DFT results

r2SCAN+rVV10 run on silicon (100) surface in the 2×1 reconstruction with one hydrogen atom at each end of every dimer, etch step (*Si)2(*SiH)SiH + OH(g) → (*Si)2(*SiH)Si• + H2O(g) (OH• taking H), computational cell spanning 1.18 nm² in the surface plane finished: zero-point energy correction to the reaction energy from separated reactants to separated products = 0.13 eV
LAK on r2SCAN geometries run on InGaZnO4 (amorphous), Ga atom (bonded to 4 O; 3.54 Å from the defect) at interstitial H (charge +1; as a hydroxyl; nearest metals Ga at 2.6 Å, In at 2.7 Å, In at 2.7 Å, Ga at 3.0 Å and Zn at 3.4 Å) (remark: such values missed their lab check; a learned potential made the glass; includes a lasting rearrangement of the glass) finished: ⁷¹Ga quadrupole coupling constant (C_Q) = -9.0 MHz
r2SCAN run on baddeleyite-type hafnium oxide, In-for-Hf substitution complexed with a Nb-for-Hf substitution, charge state 0 (remark: such values missed their lab check) finished: initial-state O 1s core-level binding energy shift relative to pristine bulk for an atom 3.1 Å from the defect center (3rd highest value among 3 inequivalent site types at that distance) = -0.29 eV, initial-state O 1s core-level binding energy shift relative to the pristine crystal for an atom 3.1 Å from the defect center (2nd highest value among 3 inequivalent site types at that distance) = -0.10 eV, initial-state O 1s core-level binding-energy shift relative to the perfect crystal (single atom 3.1 Å from the defect center, highest value among 3 inequivalent sites at that distance) = 0.46 eV, initial-state O 1s BE shift vs. pristine bulk (one atom, 3.3 Å from defect center) = 0.32 eV, initial-state O 1s BE shift vs. pristine bulk (one atom, 3.8 Å from defect center) = -0.11 eV, initial-state O 1s BE shift vs. pristine bulk (one atom, 3.9 Å from defect center) = 0.05 eV
PBEsol ΔSCF on HSE06 geometries run on amorphous Al2O3 on amorphous InGaZnO4, Ga atom (bonded to 4 O at 1.87 to 1.92 Å; 3.3 Å from the defect's centre; 0.5 Å into the amorphous InGaZnO4 from the interface) at a Ga vacancy with added 2 H (charge +1; 2.0 Å into the amorphous InGaZnO4 from the interface) in a stack (remark: atoms' shifts narrowly missed their lab check; one small model of the interface; includes a wider rearrangement of the stack) finished: Ga 2p core-level shift relative to the same atom in the defect-free structure = -0.08 eV, Ga 2p initial-state shift referenced to the same atom without the defect = -0.12 eV, final-state term of ΔE_B(Ga 2p) relative to the same atom in the defect-free model = 0.04 eV
PBEsol ΔSCF on HSE06 geometries run on SiO2 on the polar faces of 4H-SiC (model 4), Si atom (bonded to 3 C at 1.84 to 1.87 Å and 1 O at 1.85 Å; bonded to the added O; 3.3 Å into the 4H-SiC from the interface at the Si face (0001) of 4H-SiC) at a regular C-C bond with added O (charge +2; 0.9 Å into the 4H-SiC from the interface at the Si face (0001) of 4H-SiC) in a stack (remark: atoms' shifts narrowly missed their lab check; one small model of the interface; atoms move off their sites; the passivant doesn't stay bonded at the defect; a bond of the stack has broken; the named bond stays whole, and another breaks; the frozen core made Si's shifts 12% too large in test molecules) finished: Si 2p BE shift (reference: mean peak position inside defect-free 4H-SiC) = 1.78 eV, initial-state component of the Si 2p binding-energy shift, referenced to the average peak position inside pristine 4H-SiC = 1.69 eV, Si 2p CLS, final-state part (ref. mean line inside defect-free 4H-SiC) = 0.09 eV
LAK on r2SCAN geometries run on amorphous In-Ga-Zn oxide (In:Ga:Zn = 3:1:1), O atom (bonded to 4 In; 3.86 Å from the defect) at an O vacancy holding one H (charge +1; as H on metal; the missing O was bonded to 1 In and 2 Ga; nearest metals Ga at 1.9 Å, Ga at 2.2 Å, In at 2.8 Å, In at 3.4 Å and In at 3.5 Å) (remark: such values missed their lab check; a learned potential made the glass) finished: NQCC C_Q for ¹⁷O = 1.88 MHz
DD-RSH-CAM run on MgO (magnesium oxide), Cr interstitial (remark: a lower state may be missing; a charge may not be stable; the carriers may be the host's own; the guest may have taken a host atom's site; this method missed its lab check) finished: highest stable charge q = 4 e
HSE06 run on V_N + F near the HfO2/GaN(0001) interface, 1.5 Å inside GaN from interface 1, HfO2/GaN on the (0001) Ga face (remark: one site in one model; the defect moves or rebonds away from this site; includes a wider rearrangement of the stack; not checked against measurements) finished: E_b (>0 bound) vs. interstitial F at 5.1 Å in GaN, E_F = E_VBM(GaN) = 3.45 eV, binding energy (positive if bound) relative to interstitial F 5.1 Å into the GaN, Fermi level at mid-gap of GaN = 3.45 eV